Computed values

[a collision-limit estimate on PBE0-D3(BJ)] gas-phase reaction TeHF → TeH + F (remark: not checked against measurements; spin-orbit coupling is treated only roughly): log10 of the upper limit to the high-pressure-limit rate constant (s⁻¹) at 200 °C = -20.0, log10 of the upper limit to the high-pressure-limit rate constant (s⁻¹) at 300 °C = -13.8, log10 of the upper limit to the high-pressure-limit rate constant (s⁻¹) at 400 °C = -9.4
[rev-vdW-DF2//r2SCAN+rVV10] hydroxylated rutile SnO2 (110) surface with terminal and bridging OH densities of 4.7 and 4.7 nm⁻² respectively, reaction O-H* + InEt3 → O-InEt2* + C2H6 (first ligand exchange), cell cross-section 1.29 nm² parallel to the surface (remark: r2SCAN+rVV10 missed its lab check on barriers; a lower path may exist; other bonds change too; sensitive to the slab's thickness): ΔE‡ (from the adsorbed state) = 0.19 eV, apparent barrier referenced to separated reactants = -0.52 eV, energy barrier of the reverse surface reaction, from adsorbed products = 1.60 eV, effective energy barrier including the desorption step (largest climb from any state to any later state) = 0.22 eV
[r2SCAN] baddeleyite (ZrO2), complex of Si at the Zr position and an O interstitial, charge 0, at a 3-fold site of O, C1 symmetry, atom: the defect's Si, with 5 O as neighbours (remark: the structure may be metastable in r2SCAN): Einstein wavenumber ν̃_E in the stiffest direction with the remaining atoms held fixed = 577 1/cm, ν̃_E (intermediate-stiffness axis, all other atoms fixed) = 550 1/cm, Einstein wavenumber along the softest principal axis (all other atoms fixed) = 463 1/cm
[r2SCAN] w-AlN:In with In at 33.3% of cation sites, (0001) epitaxial film, biaxial strain of -3%, alloy modelled by one Al32In16N48 SQS, spatially uniform P reversal passing through hexagonal BN-like layers (remark: not checked against measurements): polarisation switching barrier = 671.5 meV per formula unit, energy of the switched state relative to the initial state, with the dopant sites unchanged = -0.2 meV per formula unit, c-axis spontaneous polarization, half the polarization change on switching = 139.3 μC/cm2
[RPBE on rescaled r2SCAN geometries] Cu (Fm-3m, cubic), free-standing 1.86 nm thick (111) film, 9 monolayers, 300 K, transport along [10-1] (remark: not checked against measurements): width-normalised Sharvin conductance GSh/W = 27.8 G₀/nm, G_ballistic/A = 1.13 ×10¹⁵ S/m², ratio of ballistic conductance per cross-sectional area to that of the bulk = 1.01, ratio of electrical conductivity to that of the bulk for a common constant relaxation time = 0.954
[r2SCAN] SiGe:C (F-43m, N_C = 3.7×10²⁰ cm⁻³, 1.56% of Si sites), ordered-alloy model without spin-orbit coupling, periodic arrangement of neutral dopant atoms, undoped bulk r2SCAN cell dimensions (remark: not checked against measurements): root-mean-square matrix element for electron scattering by dopants, multiplied by the cell volume, at wavevector transfer 0.57 Å⁻¹ and 0.04 eV from the band edge = 8 eV Å³
[HSE06 ΔSCF on r2SCAN+rVV10 geometries] α-cristobalite SiO2(101) surface with 4.9 single silanol groups per nm², C atom (in C8H12Ir; bonded to H, 2 C and Ir; one of 4 alike) of the adsorbed product of the step O-H* + Ir(EtCp)(cod) → O-Ir(cod)* + EtCpH (cod = 1,5-cyclooctadiene), coverage 0.61 × 10¹⁴ cm⁻² (remark: its lab check passed, but had no case like this; the product may have lower forms): C 1s XPS peak position on a binding-energy scale zeroed at the adsorbate-free surface's vacuum level and calibrated with one measured line = 290.03 eV
[HSE06 (relaxed in HSE06)] F_i in a-In-Ga-Zn-O (In:Ga:Zn = 2:2:1), site where it relaxes to a fluoride ion in the -1 charge state, d(F–In) = 2.19, 2.25, 2.56 Å, EF = EC, μ_F = ½E(F2) (remark: a learned potential made the glass; not checked against measurements; one site in one model; includes a lasting rearrangement of the glass): E^f (q = -1) = -3.44 eV
[rev-vdW-DF2] ZnMe2 adsorbed on bare C54-TiSi2(001), adsorbed without dissociation, 0.64/nm² (remark: not checked against measurements; the thin slab distorts; the surface is metastable, as it has a lower form): E_ads (negative for stable adsorption) = -1.71 eV
[transition-state theory on r2SCAN+rVV10] bare TiN(100) surface, reaction Mo(PhEt)2 → Mo(PhEt)* + PhEt* (Mo(PhEt)2 = bis(ethylbenzene)molybdenum) at a full inhibitor layer of 3-hexyne (bound by hexyne → C6H9* + ½ H2; 2.8 per nm²), less one molecule per cell,, cell footprint 1.78 nm², gas pressure set to 10 Pa (remark: not checked against measurements; from a constrained structure, not a true saddle; the inhibitors move aside, over an unknown barrier; with estimated vibrations): log10 of the pre-exponential factor for the reaction from the adsorbed state in s⁻¹ at 250 °C = 12.8, common logarithm of the forward reaction rate coefficient (per second, from the adsorbed state) at 250 °C = -3.2
[HSE06 on r2SCAN+rVV10 geometries] Y substituting for Hf at a (011)-oriented head-to-tail 90° domain wall in ferroelectric orthorhombic HfO2 (Pca21), twin wall (a,b,c) → (a,c,b), defect of charge -1 at fractional coordinates (0.5, 0.5, 0) of the nonpolar parent phase, one per 74 Å² of wall, no oxygen leaves its cation tetrahedron as the wall moves (remark: not checked against measurements; the periodic cell distorts the wall's potential step; the wall slides freely from some places; uncorrected for its images' field, which can attract the wall): maximum cumulative energy rise as the domain wall passes the defect, easier direction = 0.145 eV, largest overall uphill energy for the domain wall to get past the defect, harder of the two directions = 0.170 eV
[RPBE//rev-vdW-DF2] the reaction Al(C2H5)F2* → Al(C2H5)F* + F* on Al-terminated Al3Ta(110) (remark: the top lies below the separated reactants or products): reaction barrier measured from the adsorbed reactant = 0.58 eV, saddle-point energy with respect to the gaseous reactant = -0.77 eV